Simulation summary

Within optB88-vdW, a neutral Co vacancy in CoPtNi3Al3 in P4mm (32-atom cell) is found to have a N(E) within ~0.4 eV of E_F of 0.705 states/eV per atom. Within hybrid DFT (HSE06), the (010) surface of Cu2SiS2Se in Imm2 (16.5 Å film) is found to have an E_vac − E_CBM of 3.84 eV. Within SevenNet-l3i5 (machine-learned potential), titanium tungsten phosphide (TiWP₂) in P3̄m1, No. 164 is found to have a C44 of 145.1 GPa, a VRH Poisson's ratio of 0.292, a polycrystalline longitudinal elastic wave velocity v_l of 5.724 km/s, an isotropic aggregate V_S of 3.102 km/s and a Debye characteristic temperature from elastic data of 421.3 K. A (001) slab of Ag-Cu-Al compound AgCu₂Al in Pmmn, No. 59 (14.0-Å-thick slab) was studied in DFT (r2SCAN), where its ⟨d_NN⟩ equals 2.583 Å, its separation of the film's two opposite outermost atomic planes equals 12.48 Å and its minimum interatomic distance equals 2.514 Å.